Simulation summary

Within r2SCAN, Ni5PdSn2 (I4/mmm) is found to have a density of states N(E) averaged over approximately E_F ± 0.4 eV of 0.763 states/eV per atom and a mixing energy relative to Pd₃Sn and Ni₃Sn in the Pm3̄m structure of 37.20 meV/atom.
Within HSE12s, Sc6CuAuIn4 (I4/mmm) is found to have a density of states N(E) averaged over approximately E_F ± 0.4 eV of 0.506 states/eV per atom.
Zr₂CN (P3m1) was studied in N12, where its density of states N(E) averaged over approximately E_F ± 0.4 eV equals 0.248 states/eV per atom.
Within r2SCAN+SOC, monoclinic V₆C₅ (C2/m) is found to have a density of states N(E) averaged over approximately E_F ± 0.4 eV of 0.465 states/eV per atom.
Ti2FeAl3 (R-3m) was studied in r2SCAN, where its density of states N(E) averaged over approximately E_F ± 0.4 eV equals 0.767 states/eV per atom, its spin polarization near E_F equals 9.55 %, its largest normal-mode wavenumber at the simulation cell's Brillouin-zone center equals 558.1 cm⁻¹ and its maximum site-projected spin moment equals 2.415 μB.
Fe₂CoNiPd₄P₄ (I4̄2m) was studied in LDA (VWN), where its density of states N(E) averaged over approximately E_F ± 0.4 eV equals 0.396 states/eV per atom.
Y₂SbTe (C2/m) was studied in PBEsol, where its density of states N(E) averaged over approximately E_F ± 0.4 eV equals 0.401 states/eV per atom.
Within HSE06, LaPt₅ (Cmmm) is found to have a density of states N(E) averaged over approximately E_F ± 0.4 eV of 0.524 states/eV per atom.
CoRu3Pd4Si4 (I-42m) was studied in AM05, where its density of states N(E) averaged over approximately E_F ± 0.4 eV equals 0.950 states/eV per atom, its spin polarization near E_F equals -13.89 % and its maximum site-projected spin moment equals 0.713 μB.
Within mTASK, Re₂FeAl (Pmmm) is found to have a density of states N(E) averaged over approximately E_F ± 0.4 eV of 0.593 states/eV per atom, a spin polarization near E_F of -23.76 % and a maximum site-projected spin moment of 2.797 μB.
Within HISS, hexagonal Pd₂Ge is found to have a density of states N(E) averaged over approximately E_F ± 0.4 eV of 0.170 states/eV per atom.
AgNi₅ (Cmmm) was studied in HSE06 (remark: doubtful: the cell isn't fully relaxed), where its density of states N(E) averaged over approximately E_F ± 0.4 eV equals 0.283 states/eV per atom, its spin polarization near E_F equals -23.51 % and its maximum site-projected spin moment equals 1.051 μB.
BaSrCuO2Se (I4/mmm) (+1% biaxial strain in the (001) plane) was studied in MS0, where its density of states N(E) averaged over approximately E_F ± 0.4 eV equals 0.303 states/eV per atom.
SrRu2SiGe (I4mm) was studied in PBEsol (remark: doubtful: it relaxed to a cell whose proportions differ from the given one's by over 8%), where its density of states N(E) averaged over approximately E_F ± 0.4 eV equals 0.467 states/eV per atom, its largest normal-mode wavenumber at the simulation cell's Brillouin-zone center equals 393.3 cm⁻¹ and its mixing energy relative to SrRu₂Ge₂ and SrRu₂Si₂ in the I4/mmm structure equals -4.163 meV/atom.
Sb3Al3N2As4 (P3m1) was studied in N12, where its density of states N(E) averaged over approximately E_F ± 0.4 eV equals 0.345 states/eV per atom.
InGa₂N₂Sb (Imm2) was studied in PBEsol, where its density of states N(E) averaged over approximately E_F ± 0.4 eV equals 0.216 states/eV per atom and its largest normal-mode wavenumber at the simulation cell's Brillouin-zone center equals 693.9 cm⁻¹.
Within r2SCAN, VAu₅ (P2/m) is found to have a density of states N(E) averaged over approximately E_F ± 0.4 eV of 0.471 states/eV per atom and a maximum site-projected spin moment of 2.664 μB.
InGa₂AsNSb (P1) was studied in optB86b-vdW, where its density of states N(E) averaged over approximately E_F ± 0.4 eV equals 0.076 states/eV per atom.
Within OFR2, In₆BiSbTe₄ (C2/m) is found to have a density of states N(E) averaged over approximately E_F ± 0.4 eV of 0.345 states/eV per atom.
iron dicarbide (FeC₂) (Immm) was studied in v2-sregTM, where its density of states N(E) averaged over approximately E_F ± 0.4 eV equals 0.158 states/eV per atom.
Within PBEsol, Ba₂Au (C2/m) is found to have a density of states N(E) averaged over approximately E_F ± 0.4 eV of 0.891 states/eV per atom and a largest normal-mode wavenumber at the simulation cell's Brillouin-zone center of 103.3 cm⁻¹.
Within LDA, Mn₃PtAs (P4̄m2) is found to have a density of states N(E) averaged over approximately E_F ± 0.4 eV of 1.146 states/eV per atom and a maximum site-projected spin moment of 2.444 μB.
Within PBEsol, In₇N₃As₃Sb (Imm2) (-2.4% [001] uniaxial strain, lateral dimensions fixed) is found to have a density of states N(E) averaged over approximately E_F ± 0.4 eV of 0.154 states/eV per atom, a strain-induced change in total energy of 3.607 meV/atom and a stress along the uniaxial loading direction (positive for tension) of -2.143 GPa.
V₂MoRuN₂ (C2) was studied in optPBE-vdW, where its density of states N(E) averaged over approximately E_F ± 0.4 eV equals 0.699 states/eV per atom.